Relaxed structures from a DFT study of interstitial Li at the perfect screw dislocation in GaP (F-43m)

They can include metastable forms and reference structures, such as a clean host or a free molecule. Learned potentials proposed many of the starting structures, and made any amorphous part.

The defect in the dipole's cell (Ga288LiP288, charge -3), relaxed in r2SCAN:
577
Lattice="20.4179 -18.8984 1.9269 19.8643 18.8984 -1.9277 0 0 15.4207" pbc="T T T"
Ga 28.951 9.843 -0.922
Ga 13.3 6.624 -0.665
P 13.308 8.986 -0.732
P 26.709 9.097 -0.72
Ga 15.531 9.786 -0.58
Ga 24.453 13.045 -0.562
P 17.794 5.883 -0.495
P 24.485 5.942 -0.542
Ga 20.013 6.694 -0.473
P 20.008 9.056 -0.511
Ga 22.233 9.867 -0.543
P 15.533 12.146 -0.543
P 22.226 12.229 -0.481
Ga 17.751 12.956 -0.451
Ga 17.817 3.522 -0.359
P 17.729 15.315 -0.307
Ga 19.939 16.136 -0.272
Ga 32.505 0.311 0.037
Ga 39.137 0.382 0.027
P 19.851 18.491 -0.018
Ga 5.498 0.455 0.097
P 24.704 -3.513 0.368
Ga 13.578 -2.846 0.366
Ga 26.929 -2.697 0.445
P 5.464 2.815 0.37
Ga 34.59 3.477 0.437
Ga 28.882 0.413 0.63
P 32.378 2.658 0.621
Ga 7.681 3.622 0.608
P 11.396 -3.721 0.711
P 7.681 5.98 0.701
P 29.232 -6.659 0.798
Ga 11.356 -6.041 0.765
Ga 30.081 6.683 0.874
P 9.94 9.048 0.932
Ga 9.929 6.681 1.007
P 30.084 9.049 0.958
P 9.094 -6.696 1.095
Ga 31.463 -5.912 1.157
P 31.445 -3.544 1.237
Ga 27.829 3.65 1.243
P 27.827 5.991 1.168
Ga 12.185 9.775 1.158
Ga 25.592 9.903 1.242
P 12.24 2.681 1.264
P 14.441 5.852 1.304
P 25.595 12.266 1.32
Ga 14.455 3.486 1.446
Ga 16.663 6.652 1.411
Ga 23.364 6.733 1.391
P 16.661 9.015 1.364
P 23.363 9.095 1.368
Ga 18.883 9.823 1.419
Ga 14.415 12.924 1.379
P 4.557 -3.492 1.532
Ga 33.673 -2.816 1.54
Ga 6.776 -2.653 1.463
P 10.289 -0.539 1.502
P 25.621 2.792 1.524
P 21.142 5.922 1.462
P 18.877 12.183 1.469
Ga 21.097 12.997 1.471
P 18.95 2.741 1.604
Ga 21.159 3.56 1.593
P 21.067 15.354 1.623
Ga 12.445 0.349 1.797
Ga 25.578 0.419 1.832
P 33.621 -0.467 1.933
P 16.851 -0.442 1.902
P 23.395 -0.38 1.913
Ga 2.174 0.422 1.94
Ga 19.036 0.384 1.866
P 6.639 -0.314 1.967
Ga 35.824 0.354 1.975
P 19.22 -16.158 2.208
Ga 21.436 -15.339 2.219
P 21.338 -3.548 2.198
Ga 16.891 -2.797 2.178
Ga 23.55 -2.727 2.233
Ga 21.372 -5.907 2.35
P 14.686 -3.618 2.306
P 35.744 2.706 2.311
Ga 4.358 3.585 2.31
P 21.415 -12.977 2.352
Ga 16.942 -12.25 2.403
Ga 23.64 -12.169 2.422
P 23.638 -9.804 2.448
Ga 19.161 -9.079 2.399
P 19.153 -6.719 2.351
Ga 14.691 -5.971 2.44
P 14.718 -13.054 2.509
P 16.938 -9.888 2.453
P 25.868 -6.625 2.501
P 28.127 -3.462 2.512
Ga 25.864 -8.987 2.573
Ga 10.215 -2.771 2.556
P 8.819 2.942 2.575
Ga 12.462 -9.11 2.663
P 12.471 -6.759 2.681
Ga 28.112 -5.842 2.669
Ga 31.228 3.523 2.653
P 31.22 5.89 2.746
Ga 8.681 0.616 2.782
Ga 28.954 9.882 2.933
P 11.078 5.883 2.994
P 32.615 -6.773 3.076
Ga 7.973 -5.835 3.082
Ga 28.791 0.645 3.076
Ga 11.084 3.511 3.09
Ga 26.702 6.767 3.132
P 13.311 9.001 3.127
P 26.712 9.125 3.142
P 7.99 -3.461 3.245
Ga 30.353 -2.788 3.204
P 28.958 2.964 3.175
Ga 13.311 6.639 3.194
P 24.481 5.958 3.314
P 20.01 9.053 3.346
Ga 15.537 9.791 3.278
Ga 22.235 9.866 3.313
P 15.538 12.15 3.316
Ga 24.457 13.041 3.292
P 34.829 -3.619 3.441
P 15.602 2.705 3.431
Ga 24.491 3.595 3.435
P 17.794 5.88 3.362
Ga 20.013 6.692 3.382
P 22.23 12.225 3.374
Ga 17.757 12.959 3.407
Ga 3.418 -2.719 3.52
P 22.275 2.782 3.543
Ga 17.813 3.517 3.499
Ga 37.037 -2.799 3.569
P 17.738 15.318 3.553
Ga 19.95 16.14 3.589
P 13.485 -0.465 3.796
P 3.263 -0.374 3.836
P 20.121 -0.407 3.834
P 36.995 -0.442 3.837
P 26.754 -0.318 3.799
Ga 15.681 0.353 3.767
Ga 22.302 0.426 3.805
Ga 5.452 0.42 3.921
Ga 32.593 0.359 3.936
Ga 39.187 0.383 3.877
P 19.877 18.495 3.857
P 22.556 -16.12 4.128
P 18.006 -3.582 4.126
Ga 20.211 -2.761 4.093
Ga 18.097 -15.381 4.172
P 24.693 -3.495 4.223
Ga 13.531 -2.809 4.206
P 5.491 2.798 4.218
P 18.072 -13.018 4.31
Ga 20.295 -12.208 4.291
P 20.287 -9.845 4.329
P 22.503 -6.673 4.303
Ga 18.029 -5.94 4.27
Ga 26.91 -2.662 4.297
P 30.441 -0.542 4.254
Ga 34.604 3.495 4.295
P 24.757 -12.95 4.356
Ga 15.816 -9.104 4.396
Ga 22.512 -9.036 4.363
P 15.813 -6.749 4.361
Ga 24.727 -5.859 4.388
Ga 13.593 -12.255 4.477
Ga 26.978 -12.143 4.527
P 13.592 -9.899 4.55
P 26.981 -9.789 4.526
P 11.297 -3.502 4.539
P 32.386 2.687 4.471
Ga 7.7 3.676 4.489
Ga 11.318 -5.877 4.602
P 7.681 6.011 4.565
Ga 29.226 -9.057 4.739
P 29.234 -6.695 4.655
Ga 30.071 6.702 4.732
P 9.944 9.04 4.792
P 30.08 9.065 4.809
Ga 9.94 6.673 4.869
P 9.092 -6.649 4.955
Ga 31.496 -6.048 4.986
P 31.538 -3.725 5.049
P 27.819 6.005 5.04
Ga 12.186 9.769 5.032
P 12.238 2.648 5.108
Ga 27.804 3.659 5.13
Ga 25.586 9.919 5.102
P 14.439 5.844 5.161
P 16.661 9.014 5.22
P 23.361 9.097 5.227
P 25.593 12.275 5.183
Ga 14.413 12.921 5.239
Ga 6.801 -2.68 5.315
Ga 8.752 0.477 5.277
Ga 14.438 3.472 5.302
P 21.137 5.923 5.321
Ga 16.659 6.65 5.268
Ga 23.359 6.735 5.251
Ga 18.885 9.824 5.275
P 18.883 12.186 5.326
Ga 21.106 13.002 5.328
P 4.571 -3.504 5.385
Ga 33.723 -2.847 5.379
P 25.599 2.823 5.375
P 18.94 2.741 5.464
Ga 21.152 3.561 5.454
P 21.086 15.362 5.481
P 33.772 -0.493 5.737
P 16.802 -0.438 5.741
Ga 12.32 0.28 5.679
Ga 18.994 0.383 5.721
Ga 25.604 0.465 5.656
P 6.611 -0.359 5.776
P 23.414 -0.364 5.757
Ga 2.22 0.416 5.829
Ga 35.927 0.356 5.808
Ga 16.866 -2.792 6.026
P 19.231 -16.16 6.066
Ga 21.445 -15.345 6.079
P 14.661 -3.603 6.143
P 21.335 -3.541 6.057
Ga 23.545 -2.713 6.092
P 21.42 -12.983 6.21
P 19.15 -6.712 6.209
Ga 21.37 -5.901 6.208
P 35.757 2.7 6.158
Ga 4.377 3.573 6.152
Ga 16.944 -12.24 6.261
Ga 23.645 -12.179 6.282
P 16.937 -9.879 6.312
P 23.634 -9.816 6.305
Ga 19.161 -9.073 6.257
Ga 14.678 -5.956 6.287
P 28.086 -3.521 6.333
P 14.719 -13.039 6.368
Ga 25.862 -9.02 6.431
P 25.853 -6.658 6.353
P 8.812 2.721 6.358
Ga 12.454 -9.083 6.493
P 12.451 -6.728 6.488
Ga 28.09 -5.884 6.516
P 30.421 -0.57 6.538
Ga 31.182 3.508 6.507
Ga 10.237 -2.709 6.602
P 10.36 -0.403 6.601
P 31.204 5.879 6.594
P 11.063 5.832 6.848
Ga 28.948 9.876 6.791
Ga 30.338 -2.906 6.856
Ga 11.029 3.437 6.909
P 32.613 -6.78 6.958
Ga 7.967 -5.812 6.954
P 28.933 2.836 6.986
Ga 13.293 6.611 7.049
Ga 26.69 6.788 6.987
P 13.306 8.977 6.987
P 26.703 9.134 7
P 7.988 -3.453 7.139
Ga 15.529 9.781 7.134
P 17.79 5.88 7.221
P 24.477 5.959 7.174
Ga 20.01 6.693 7.242
P 20.01 9.056 7.204
Ga 22.235 9.871 7.171
P 15.532 12.143 7.173
P 22.233 12.232 7.234
Ga 24.462 13.054 7.155
P 34.826 -3.621 7.311
P 15.592 2.694 7.293
Ga 24.49 3.597 7.306
Ga 17.752 12.955 7.261
Ga 37.033 -2.801 7.427
Ga 3.446 -2.713 7.38
P 22.274 2.782 7.403
Ga 17.799 3.516 7.359
P 17.734 15.314 7.408
Ga 19.946 16.136 7.437
P 26.646 -0.39 7.612
Ga 32.486 0.302 7.584
P 13.544 -0.48 7.679
P 3.385 -0.362 7.707
P 20.107 -0.402 7.69
P 36.984 -0.448 7.714
Ga 15.704 0.337 7.656
Ga 22.307 0.424 7.658
Ga 39.172 0.381 7.739
Ga 28.752 0.589 7.717
P 19.875 18.491 7.694
Ga 5.629 0.445 7.833
Ga 20.2 -2.758 7.95
P 22.57 -16.123 7.988
Ga 18.104 -15.377 8.028
P 17.989 -3.575 7.98
Ga 20.296 -12.209 8.145
Ga 18.018 -5.933 8.125
P 24.686 -3.516 8.07
Ga 13.539 -2.816 8.079
P 5.492 2.797 8.083
Ga 34.575 3.461 8.135
P 18.075 -13.017 8.163
P 24.767 -12.959 8.215
P 20.285 -9.848 8.183
Ga 22.51 -9.042 8.218
P 15.797 -6.738 8.215
P 22.497 -6.682 8.156
Ga 24.721 -5.874 8.241
Ga 26.91 -2.714 8.152
Ga 13.577 -12.247 8.33
Ga 15.805 -9.098 8.251
P 32.348 2.628 8.289
Ga 7.737 3.507 8.299
Ga 26.993 -12.161 8.411
P 13.574 -9.88 8.397
P 26.986 -9.801 8.395
P 11.354 -3.644 8.45
P 7.709 5.899 8.416
P 29.226 -6.691 8.506
Ga 11.348 -5.96 8.47
Ga 29.229 -9.057 8.596
Ga 30.081 6.697 8.588
P 9.94 9.03 8.646
Ga 9.939 6.656 8.714
P 30.083 9.058 8.664
P 9.095 -6.667 8.809
Ga 31.462 -5.954 8.823
P 31.462 -3.596 8.856
Ga 27.837 3.69 8.949
P 27.823 6.02 8.876
Ga 12.175 9.788 8.869
P 12.197 2.623 8.972
P 14.424 5.832 9.02
Ga 25.583 9.895 8.969
P 25.583 12.251 9.043
Ga 16.646 6.641 9.123
Ga 23.356 6.73 9.11
P 16.652 9.007 9.078
P 23.355 9.09 9.086
Ga 18.875 9.819 9.131
Ga 14.398 12.938 9.083
Ga 33.676 -2.811 9.219
Ga 6.827 -2.629 9.204
P 25.633 2.809 9.222
Ga 14.405 3.454 9.154
P 21.134 5.916 9.179
P 18.869 12.18 9.183
Ga 21.091 12.995 9.182
P 4.59 -3.483 9.255
P 18.936 2.736 9.322
Ga 21.149 3.554 9.314
P 21.062 15.352 9.338
P 10.169 -0.676 9.525
P 33.565 -0.468 9.548
Ga 12.28 0.252 9.518
Ga 25.611 0.44 9.536
P 16.798 -0.44 9.64
P 23.422 -0.372 9.619
Ga 35.785 0.342 9.633
Ga 2.211 0.414 9.642
Ga 18.998 0.38 9.601
P 6.724 -0.3 9.773
P 19.23 -16.161 9.922
Ga 21.448 -15.344 9.933
P 21.341 -3.545 9.906
Ga 16.87 -2.794 9.897
Ga 23.556 -2.722 9.947
P 14.663 -3.604 10.021
P 35.722 2.693 10.011
Ga 4.378 3.576 10.022
P 21.418 -12.982 10.064
Ga 16.933 -12.254 10.111
Ga 23.644 -12.181 10.133
Ga 19.156 -9.079 10.108
P 19.148 -6.717 10.058
Ga 21.369 -5.904 10.06
P 14.705 -13.063 10.208
P 16.931 -9.889 10.16
P 23.636 -9.816 10.158
P 25.859 -6.648 10.206
Ga 14.678 -5.956 10.158
P 28.109 -3.504 10.182
Ga 28.995 0.58 10.164
Ga 25.862 -9.007 10.283
Ga 12.458 -9.092 10.37
P 12.456 -6.742 10.384
Ga 28.097 -5.865 10.369
Ga 10.225 -2.755 10.447
P 8.825 2.853 10.35
Ga 31.219 3.498 10.356
P 31.222 5.869 10.443
Ga 28.952 9.85 10.65
P 11.076 5.864 10.714
P 32.594 -6.751 10.786
Ga 7.958 -5.852 10.805
Ga 30.35 -2.806 10.753
Ga 8.8 0.549 10.845
P 28.975 2.858 10.808
Ga 11.067 3.483 10.794
P 13.298 9.012 10.841
Ga 13.3 6.642 10.904
Ga 26.71 6.739 10.859
P 26.71 9.097 10.863
P 7.979 -3.501 11.003
P 24.483 5.948 11.027
Ga 15.525 9.797 10.986
Ga 22.225 9.858 11.027
P 15.519 12.159 11.025
Ga 24.443 13.03 11.004
P 34.801 -3.603 11.147
P 15.57 2.683 11.144
Ga 24.505 3.587 11.143
P 17.78 5.868 11.074
Ga 20.001 6.684 11.095
P 20 9.046 11.058
P 22.218 12.217 11.087
Ga 17.74 12.964 11.115
Ga 3.416 -2.723 11.227
Ga 17.787 3.503 11.212
Ga 37.013 -2.794 11.271
P 22.288 2.775 11.255
P 17.712 15.324 11.261
Ga 19.926 16.141 11.293
P 26.902 -0.292 11.435
P 30.392 -0.64 11.464
P 20.149 -0.408 11.544
P 36.945 -0.438 11.524
Ga 15.607 0.33 11.519
Ga 22.343 0.418 11.524
P 13.381 -0.479 11.587
P 3.257 -0.378 11.562
Ga 32.488 0.285 11.6
Ga 5.447 0.418 11.644
Ga 39.15 0.381 11.567
P 19.828 18.496 11.556
P 22.572 -16.126 11.838
P 18.011 -3.585 11.834
Ga 20.219 -2.763 11.805
Ga 18.079 -15.388 11.876
P 24.724 -3.486 11.923
Ga 13.527 -2.815 11.947
P 5.489 2.796 11.948
P 18.064 -13.024 12.016
Ga 20.289 -12.211 11.997
P 20.285 -9.847 12.036
P 22.509 -6.67 12.008
Ga 18.03 -5.942 11.98
Ga 26.953 -2.638 11.981
Ga 34.568 3.465 12.006
P 24.766 -12.957 12.066
Ga 15.813 -9.11 12.105
Ga 22.512 -9.034 12.068
P 15.812 -6.753 12.067
Ga 24.736 -5.85 12.091
Ga 13.59 -12.267 12.182
Ga 26.996 -12.171 12.225
P 13.591 -9.91 12.25
P 26.989 -9.807 12.231
P 32.353 2.638 12.176
Ga 7.699 3.676 12.21
P 11.321 -3.604 12.33
P 7.681 6.012 12.286
Ga 29.226 -9.047 12.445
P 29.233 -6.684 12.361
Ga 11.322 -5.953 12.353
Ga 30.085 6.662 12.443
P 30.084 9.027 12.52
P 9.941 9.055 12.502
Ga 9.937 6.686 12.573
P 9.084 -6.69 12.669
Ga 31.484 -5.977 12.699
P 31.488 -3.652 12.738
P 27.849 5.918 12.743
Ga 12.176 9.803 12.743
Ga 25.58 9.891 12.814
P 12.204 2.621 12.862
Ga 27.855 3.548 12.859
P 14.425 5.83 12.871
P 16.652 9.009 12.927
P 23.354 9.083 12.937
P 25.575 12.247 12.893
Ga 6.776 -2.709 13.018
Ga 14.424 3.453 13.019
P 21.135 5.916 13.029
Ga 16.648 6.642 12.976
Ga 23.358 6.721 12.962
Ga 18.875 9.821 12.983
P 18.87 12.183 13.032
Ga 14.4 12.939 12.952
Ga 21.092 12.998 13.035
P 4.547 -3.514 13.105
Ga 33.679 -2.818 13.089
Li 28.982 0.465 13.108
P 25.62 2.805 13.083
P 18.944 2.736 13.167
Ga 21.157 3.556 13.159
P 21.06 15.358 13.186
Ga 25.72 0.451 13.343
Ga 8.646 0.567 13.338
P 16.826 -0.452 13.44
Ga 19.014 0.378 13.422
P 33.685 -0.474 13.466
P 23.503 -0.369 13.468
Ga 35.855 0.34 13.507
Ga 2.166 0.421 13.523
P 6.524 -0.387 13.55
Ga 12.327 0.29 13.566
Ga 16.885 -2.803 13.74
P 19.219 -16.161 13.768
Ga 21.438 -15.346 13.778
P 21.357 -3.541 13.763
Ga 23.576 -2.721 13.797
P 21.418 -12.982 13.913
P 19.157 -6.717 13.915
Ga 21.379 -5.902 13.915
P 14.682 -3.626 13.856
P 35.74 2.694 13.869
Ga 4.358 3.591 13.86
Ga 16.934 -12.254 13.969
Ga 23.643 -12.172 13.982
P 16.936 -9.891 14.018
P 23.638 -9.808 14.009
Ga 19.16 -9.078 13.965
Ga 14.688 -5.98 14.002
P 28.12 -3.474 14.045
P 14.709 -13.062 14.074
Ga 25.867 -9.005 14.125
P 25.867 -6.641 14.056
Ga 12.464 -9.135 14.212
P 12.471 -6.789 14.216
Ga 28.103 -5.84 14.217
P 8.794 2.807 14.16
Ga 31.174 3.455 14.241
Ga 10.201 -2.898 14.324
P 31.206 5.84 14.312
Ga 30.369 -2.785 14.611
P 10.27 -0.563 14.619
Ga 11.033 3.491 14.644
P 11.061 5.866 14.564
P 32.591 -6.736 14.681
Ga 7.95 -5.875 14.658
P 30.496 -0.494 14.75
Ga 26.709 6.741 14.684
P 7.946 -3.516 14.844
P 28.959 2.685 14.768
P 34.799 -3.604 15.023
P 15.61 2.699 15
Ga 24.501 3.58 15.016
Ga 37.009 -2.794 15.141
Ga 3.411 -2.712 15.082
P 22.283 2.776 15.106
Ga 22.343 0.418 15.346
P 13.625 -0.496 15.414
P 3.292 -0.363 15.413
P 20.142 -0.406 15.38
P 26.748 -0.37 15.398
P 36.942 -0.44 15.425
Ga 15.776 0.352 15.351
P 22.553 -16.117 15.693
Ga 18.087 -15.383 15.732
P 18.01 -3.585 15.688
Ga 20.218 -2.762 15.654
Ga 18.03 -5.944 15.834
P 18.071 -13.021 15.871
P 24.758 -12.942 15.921
Ga 20.293 -12.211 15.851
P 20.287 -9.849 15.891
Ga 22.512 -9.039 15.924
P 15.811 -6.756 15.925
P 22.504 -6.678 15.866
Ga 24.73 -5.87 15.947
Ga 13.577 -12.277 16.046
Ga 15.808 -9.116 15.962
Ga 26.974 -12.12 16.106
P 13.581 -9.912 16.117
P 26.983 -9.767 16.096
Ga 29.229 -9.028 16.304
